First-principles data

| compound | symmetry | theory | enthalpy of formation [eV per atom] |
|---|---|---|---|
| Sr4PN3 | Cm | HSE | -0.53 |